First-principles data

tetragonal (P42/nmc) Hf₀.₅Zr₀.₅O₂ co-doped with 6.25 at.% Sr and 6.25 at.% W (cation basis), zero stress, one Hf₁₄Zr₁₄Sr₂W₂O₆₄ special quasirandom structure (SQS) / r2SCAN+rVV10 (remark: this method missed its lab check; the tetragonal cell is distorted, and is tetragonal only on average) / energy relative to the polar orthorhombic Pca2_1 phase: -6.8 meV per formula unit
monoclinic (P21/c) HfO2 with La on 6.25% of the cation sites and V on 6.25% of the cation sites, stress-free, one quasi-random Hf28La2V2O64 cell / r²SCAN (remark: not checked against measurements) / energy relative to the polar orthorhombic Pca2_1 phase: -40.9 meV per formula unit
monoclinic (P21/c) Hf0.5Zr0.5O2 with Si on 6.25% of the cation sites and uncompensated vacancies on 1.56% of the O sites, stress-free, one quasi-random Hf15Zr15Si2O63 cell / LDA (remark: not checked against measurements) / energy relative to the polar orthorhombic Pca2_1 phase: -42.0 meV per formula unit
antipolar o-Hf₀.₂₅Zr₀.₇₅O₂ (Pbca) with 6.25% Gd cation substitution compensated by 1.56% vacancies on the O sublattice, zero stress, one Zr₂₃Hf₇Gd₂O₆₃ special quasirandom structure (SQS) / GGA-PBEsol (remark: not checked against measurements) / energy relative to the polar orthorhombic Pca2_1 phase: -8.3 meV per formula unit
Pbca ZrO₂ doped with 3.12% Sr on the cation sublattice, with 1.56% charge-compensating plus 3.12% uncompensated vacancies on the O sublattice, zero stress, one Zr₃₁SrO₆₁ special quasirandom structure (SQS) / GGA-PBEsol (remark: not checked against measurements) / energy relative to the polar orthorhombic Pca2_1 phase: -9.6 meV per formula unit
antipolar orthorhombic (Pbca) HfO2 with Se on 3.12% of the anion sites, fully relaxed Hf₃₂O₆₂Se₂ supercell / LDA (remark: not checked against measurements) / energy relative to the polar orthorhombic Pca2_1 phase: -22.7 meV per formula unit
(Mg, W) co-doped monoclinic Hf₀.₅Zr₀.₅O₂ (P21/c) with 3.12% Mg and 3.12% W on the cation sites, zero stress, one Hf₁₅Zr₁₅MgWO₆₄ special quasirandom structure (SQS) / LDA (remark: not checked against measurements) / energy relative to the polar orthorhombic Pca2_1 phase: -41.9 meV per formula unit
tetragonal (P42/nmc) HfO2 with Tb on 18.8% of the cation sites and compensating vacancies on 4.69% of the O sites, stress-free, one quasi-random Hf26Tb6O61 cell / r²SCAN (remark: the same calculation in r2SCAN+rVV10 missed its lab check; the polar phase is strongly distorted; the tetragonal cell is distorted, and is tetragonal only on average; nearer to cubic than to tetragonal) / energy relative to the polar orthorhombic Pca2_1 phase: -25.6 meV per formula unit
antipolar o-Hf₀.₂₅Zr₀.₇₅O₂ (Pbca) with 3.12% Ba cation substitution compensated by 1.56% vacancies on the O sublattice, zero stress, one Zr₂₄Hf₇BaO₆₃ special quasirandom structure (SQS) / r2SCAN+rVV10 (remark: not checked against measurements) / energy relative to the polar orthorhombic Pca2_1 phase: -15.3 meV per formula unit
tetragonal (P42/nmc) Hf₀.₅Zr₀.₅O₂ co-doped with 6.25 at.% Y and 3.12 at.% W (cation basis), zero stress, one Zr₁₅Hf₁₄Y₂WO₆₄ special quasirandom structure (SQS) / r²SCAN (remark: the same calculation in r2SCAN+rVV10 missed its lab check) / energy relative to the polar orthorhombic Pca2_1 phase: 30.1 meV per formula unit
monoclinic (P21/c) Hf0.25Zr0.75O2 with Sr on 3.12% of the cation sites and compensating vacancies on 1.56% of the O sites, stress-free, one quasi-random Zr24Hf7SrO63 cell / GGA-PBEsol (remark: not checked against measurements) / energy relative to the polar orthorhombic Pca2_1 phase: -41.2 meV per formula unit
P42/nmc tetragonal Hf₀.₅Zr₀.₅O₂:(Sc,Cl), Sc on 6.25% of cation sites, Cl on 3.12% of anion sites, zero stress, one Hf₁₅Zr₁₅Sc₂O₆₂Cl₂ special quasirandom structure (SQS) / LDA (remark: the same calculation in r2SCAN+rVV10 missed its lab check; the tetragonal cell is distorted, and is tetragonal only on average) / energy relative to the polar orthorhombic Pca2_1 phase: 35.9 meV per formula unit
antipolar orthorhombic (Pbca) ZrO2 with Ca on 3.12% of the cation sites, compensating vacancies on 1.56% of the O sites and uncompensated vacancies on 3.12% of the O sites, stress-free, one quasi-random Zr31CaO61 cell / HSE06 on r2SCAN+rVV10 geometries (remark: not checked against measurements) / energy relative to the polar orthorhombic Pca2_1 phase: -4.3 meV per formula unit
non-polar orthorhombic (Pbcn) HfO2 with C on 1.56% of the anion sites and compensating vacancies on 1.56% of the O sites, fully relaxed Hf₃₂CO₆₂ supercell / HSE06 on r2SCAN+rVV10 geometries (remark: not checked against measurements) / energy relative to the polar orthorhombic Pca2_1 phase: 32.1 meV per formula unit
non-polar orthorhombic HfO₂ (space group Pbcn) co-doped with 6.25 cat.% Ca and 12.5 cat.% Nb, zero stress, one Hf₂₆Nb₄Ca₂O₆₄ special quasirandom structure (SQS) / HSE06 on r2SCAN+rVV10 geometries (remark: not checked against measurements) / energy relative to the polar orthorhombic Pca2_1 phase: -7.4 meV per formula unit
monoclinic (P21/c) HfO2 with Pr on 6.25% of the cation sites and compensating vacancies on 1.56% of the O sites, stress-free, one quasi-random Hf30Pr2O63 cell / r2SCAN+rVV10 (remark: not checked against measurements) / energy relative to the polar orthorhombic Pca2_1 phase: -19.4 meV per formula unit
tetragonal (P42/nmc) HfO2 with Gd on 12.5% of the cation sites and F on 6.25% of the anion sites, stress-free, one quasi-random Hf28Gd4O60F4 cell / r²SCAN (remark: the same calculation in r2SCAN+rVV10 missed its lab check; the tetragonal cell is distorted, and is tetragonal only on average) / energy relative to the polar orthorhombic Pca2_1 phase: 32.4 meV per formula unit
Y/P-codoped Hf₀.₅Zr₀.₅O₂ in the antipolar Pbca phase, 6.25 cation% Y and 6.25 cation% P, zero stress, one Hf₁₄Zr₁₄Y₂P₂O₆₄ special quasirandom structure (SQS) / LDA (remark: not checked against measurements) / energy relative to the polar orthorhombic Pca2_1 phase: 15.7 meV per formula unit
Zn/W-codoped Hf₀.₅Zr₀.₅O₂ in the antipolar Pbca phase, 3.12 cation% Zn and 3.12 cation% W, zero stress, one Hf₁₅Zr₁₅ZnWO₆₄ special quasirandom structure (SQS) / HSE06 on r2SCAN+rVV10 geometries (remark: not checked against measurements) / energy relative to the polar orthorhombic Pca2_1 phase: -8.5 meV per formula unit
(Ca, Ta) co-doped monoclinic HfO₂ (P21/c) with 6.25% Ca and 12.5% Ta on the cation sites, zero stress, one Hf₂₆Ta₄Ca₂O₆₄ special quasirandom structure (SQS) / HSE06 on r2SCAN+rVV10 geometries (remark: not checked against measurements) / energy relative to the polar orthorhombic Pca2_1 phase: -82.4 meV per formula unit
m-HfO₂ (space group P21/c) with substitutional Y at 6.25% and Gd at 6.25% of cation sites plus charge-compensating vacancies at 3.12% of O sites, zero stress, one Hf₂₈Y₂Gd₂O₆₂ special quasirandom structure (SQS) / GGA-PBEsol (remark: not checked against measurements) / energy relative to the polar orthorhombic Pca2_1 phase: -33.1 meV per formula unit
antipolar orthorhombic (Pbca) ZrO2 with Zn on 3.12% of the cation sites and Mo on 3.12% of the cation sites, stress-free, one quasi-random Zr30ZnMoO64 cell / r2SCAN+rVV10 (remark: not checked against measurements) / energy relative to the polar orthorhombic Pca2_1 phase: -12.8 meV per formula unit
tetragonal (P42/nmc) phase of ZrO₂ doped with Tm on 6.25% of cation sites, with 1.56% of the O sites vacant for charge compensation, zero stress, one Zr₃₀Tm₂O₆₃ special quasirandom structure (SQS) / r2SCAN+rVV10 (remark: this method missed its lab check) / energy relative to the polar orthorhombic Pca2_1 phase: -1.7 meV per formula unit
S-doped monoclinic HfO₂ (P21/c) with S on 6.25% of anion sites, fully relaxed Hf₃₂O₆₀S₄ supercell / LDA (remark: not checked against measurements) / energy relative to the polar orthorhombic Pca2_1 phase: -68.6 meV per formula unit
monoclinic P21/c HfO₂ with 3.12% Mg substitution on the cation sublattice and, on the O sublattice, 1.56% charge-compensating plus 1.56% uncompensated vacancies, zero stress, one Hf₃₁MgO₆₂ special quasirandom structure (SQS) / LDA (remark: not checked against measurements) / energy relative to the polar orthorhombic Pca2_1 phase: -42.0 meV per formula unit
antipolar o-ZrO₂ (Pbca) with 12.5% Tm cation substitution compensated by 3.12% vacancies on the O sublattice, zero stress, one Zr₂₈Tm₄O₆₂ special quasirandom structure (SQS) / LDA (remark: not checked against measurements) / energy relative to the polar orthorhombic Pca2_1 phase: -9.2 meV per formula unit
(Y, V) co-doped monoclinic Hf₀.₅Zr₀.₅O₂ (P21/c) with 9.38% Y and 9.38% V on the cation sites, zero stress, one Hf₁₃Zr₁₃Y₃V₃O₆₄ special quasirandom structure (SQS) / LDA (remark: not checked against measurements; the polar phase is strongly distorted) / energy relative to the polar orthorhombic Pca2_1 phase: -17.0 meV per formula unit
(Y, Mo) co-doped monoclinic HfO₂ (P21/c) with 6.25% Y and 3.12% Mo on the cation sites, zero stress, one Hf₂₉Y₂MoO₆₄ special quasirandom structure (SQS) / r2SCAN+rVV10 (remark: not checked against measurements) / energy relative to the polar orthorhombic Pca2_1 phase: -35.3 meV per formula unit
tetragonal (P42/nmc) Hf0.5Zr0.5O2 with Al on 6.25% of the cation sites and W on 3.12% of the cation sites, stress-free, one quasi-random Zr15Hf14Al2WO64 cell / HSE06 on r2SCAN+rVV10 geometries (remark: the same calculation in r2SCAN+rVV10 missed its lab check; the tetragonal cell is distorted, and is tetragonal only on average) / energy relative to the polar orthorhombic Pca2_1 phase: -2.0 meV per formula unit
tetragonal (P42/nmc) ZrO2 with N on 1.56% of the anion sites and Cl on 1.56% of the anion sites, stress-free, Zr32O62NCl cell / r2SCAN+rVV10 (remark: this method missed its lab check) / energy relative to the polar orthorhombic Pca2_1 phase: 40.0 meV per formula unit
N/Cl anion-site codoped P21/c monoclinic ZrO₂ at 3.12% and 3.12% of anion sites respectively, fully relaxed Zr₃₂O₆₀N₂Cl₂ supercell / r2SCAN+rVV10 (remark: not checked against measurements) / energy relative to the polar orthorhombic Pca2_1 phase: -45.0 meV per formula unit
P21/c monoclinic ZrO₂ with cation-site La (3.12%) and anion-site H (1.56%), zero stress, one Zr₃₁LaO₆₃H special quasirandom structure (SQS) / HSE06 on r2SCAN+rVV10 geometries (remark: not checked against measurements) / energy relative to the polar orthorhombic Pca2_1 phase: -48.3 meV per formula unit